Computed values

crystal; space group; system; theory; remark; result
indium gallium antimonide (InGa5Sb6); No. 156; point defect In(Ga)^0 (site 1 of 5), 48 atoms per supercell; HSE06 hybrid DFT; -; "calculated largest energy gap near the Fermi level 0.466 eV; calculated HOMO-LUMO energy gap ΔE_HL 0.466 eV"
SnGeTe2; No. 43; -; HSE06 hybrid DFT; -; "calculated largest energy gap near the Fermi level 0.625 eV; calculated HOMO-LUMO energy gap ΔE_HL 0.625 eV"
Y4ZnAl3 intermetallic; No. 123; (110) facet, 12.4 Å slab; HSE06 hybrid DFT; -; density of states within about 0.2 eV of the Fermi energy 0.447 states/eV per atom
Y3PdAg2 intermetallic; No. 164; (11-20) facet, 5.0 Å slab; HSEsol; doubtful; density of states within about 0.2 eV of the Fermi energy 0.796 states/eV per atom